Simulation summary

When interstitial F next to interstitial H in α-quartz SiO2 [P3221] (charge 0, C1 symmetry) is calculated with PBEsol at r2SCAN's lattice, the H-O bond distance at the defect in the 72-site cell with one k-point is 0.991 Å, the H···O distance from the defect's H to the nearest acceptor it faces (72-site supercell, single k-point) is 1.96 Å and the F-Si bond distance at the defect in the 72-site cell with one k-point is 1.638 Å.
We ran HSE06 at r2SCAN's lattice on Ca on Al's site next to interstitial H in α-Al2O3 [R-3c] (charge +1, C1 symmetry) and found that its bond length r(H–O) in the defect centre is 0.989 Å and its H···A distance (A = nearest acceptor faced by the defect H, here O) is 1.746 Å.
We ran PBEsol at r2SCAN's lattice on S replacing O adjacent to H in an interstitial position in wurtzite ZnO [P6$_3$mc] (q = +1, point group Cs) (remark: further local modes may be missing) and found that its bond length r(H–O) in the defect centre is 0.993 Å.